Calculated properties

We ran DFT-r2SCAN on Al2AsBi in I-42d, No. 122 and found that its lattice constant a is 6.023 Å, its lattice constant c is 11.95 Å, its density is 5.174 g/cm³ and its mean distance to the nearest neighbour is 2.546 Å.
When MoNiCu in P-6m2, No. 187 is calculated with DFT-PBEsol, the lattice constant a is 4.101 Å, the lattice constant c is 2.503 Å, the density is 9.939 g/cm³ and the mean distance to the nearest neighbour is 2.413 Å.
When GaPTe3Se in P1, No. 1 is calculated with DFT-HSE06, the lattice constant a is 6.154 Å, the lattice constant b is 6.293 Å, the lattice constant c is 6.593 Å, the density is 4.800 g/cm³, the mean distance to the nearest neighbour is 2.381 Å and the mean distance from Ga to its 4 nearest neighbours is 2.592 Å.
When GaAlNP in R3m, No. 160 (+0.5% isotropic strain within the (0001) plane) is calculated with DFT-r2SCAN, the lattice constant a is 3.537 Å, the lattice constant c is 17.32 Å, the density is 3.762 g/cm³, the mean distance to the nearest neighbour is 2.036 Å, the shortest distance from Ga to its first shell of neighbours is 2.126 Å and the longest distance from Ga to its first shell of neighbours is 2.324 Å.
We ran DFT-r2SCAN on YSc2In2N5 in Cm, No. 8 (+1.5% isotropic strain within the (001) plane) and found that its lattice constant a is 11.04 Å, its lattice constant b is 3.341 Å, its lattice constant c is 8.000 Å, its density is 6.212 g/cm³, its mean distance to the nearest neighbour is 2.261 Å and its shortest distance from Sc to its first shell of neighbours is 2.216 Å.
We ran DFT-r2SCAN on Li2CdSnS4 in I-42m, No. 121 (-3% isotropic strain within the (001) plane) and found that its lattice constant a is 5.493 Å, its lattice constant c is 11.76 Å, its density is 3.494 g/cm³, its mean distance to the nearest neighbour is 2.418 Å, its shortest distance from Li to its first shell of neighbours is 2.411 Å and its longest distance from Li to its first shell of neighbours is 2.411 Å.
We ran DFT-r2SCAN on ordered Ta0.75Nb0.25As0.25P0.75 in Cm, No. 8 and found that its lattice constant a is 11.97 Å, its lattice constant b is 3.347 Å, its lattice constant c is 6.736 Å, its density is 10.30 g/cm³, its mean distance to the nearest neighbour is 2.539 Å and its β of the conventional cell is 106.4 °.
We ran DFT-r2SCAN on ordered Sr0.5Ca0.5F in R-3m, No. 166 and found that its lattice constant a is 4.140 Å, its lattice constant c is 18.62 Å, its density is 2.988 g/cm³ and its mean distance to the nearest neighbour is 2.338 Å.
When SnGe5 in P-4m2, No. 115 is calculated with DFT-r2SCAN, the lattice constant a is 4.122 Å, the lattice constant c is 17.51 Å, the density is 5.380 g/cm³ and the mean distance to the nearest neighbour is 2.514 Å.
We ran DFT-r2SCAN on BeZn3S2Se2 in Cmm2, No. 35 (+1% isotropic strain within the (001) plane) and found that its lattice constant a is 7.692 Å, its lattice constant b is 7.736 Å, its lattice constant c is 5.338 Å, its density is 4.467 g/cm³, its mean distance to the nearest neighbour is 2.262 Å and its shortest distance from Be to its first shell of neighbours is 2.164 Å.
We ran DFT-r2SCAN on ordered Ga0.5Al1.5NAs in Cmm2, No. 35 and found that its lattice constant a is 7.050 Å, its lattice constant b is 7.174 Å, its lattice constant c is 5.014 Å, its density is 4.303 g/cm³, its mean distance to the nearest neighbour is 2.090 Å and its mean distance from N to its 4 nearest neighbours is 2.017 Å.
We ran DFT-r2SCAN on ordered AgAlS0.5Se1.5 in C2, No. 5 (under uniaxial strain of +3.6% in the [100] direction) and found that its lattice constant a is 12.67 Å, its lattice constant b is 5.873 Å, its lattice constant c is 5.842 Å, its density is 4.681 g/cm³, its mean distance to the nearest neighbour is 2.393 Å and its shortest distance from S to its first shell of neighbours is 2.285 Å.
We ran DFT-r2SCAN on ScNi2Si in P63/mmc, No. 194 and found that its lattice constant a is 3.908 Å, its lattice constant c is 8.232 Å, its density is 5.808 g/cm³ and its mean distance to the nearest neighbour is 2.424 Å.
We ran DFT-r2SCAN on Zr3N2 in R-3m, No. 166 (P = 4.5 GPa) and found that its lattice constant a is 3.241 Å, its lattice constant c is 23.49 Å, its density is 7.035 g/cm³, its mean distance to the nearest neighbour is 2.282 Å, its shortest distance from Zr to its first shell of neighbours is 2.277 Å and its longest distance from Zr to its first shell of neighbours is 2.291 Å.
We ran DFT-r2SCAN on Cs2PbBrI3 in Immm, No. 71 (-0.8% isotropic strain within the (001) plane) and found that its lattice constant a is 5.886 Å, its lattice constant b is 6.209 Å, its lattice constant c is 19.54 Å, its density is 4.341 g/cm³, its mean distance to the nearest neighbour is 3.304 Å and its shortest distance from Br to its first shell of neighbours is 2.943 Å.
We ran DFT-r2SCAN on CaInP in P3m1 and found that its lattice constant a is 4.055 Å, its lattice constant c is 5.486 Å, its density is 3.952 g/cm³ and its mean distance to the nearest neighbour is 2.744 Å.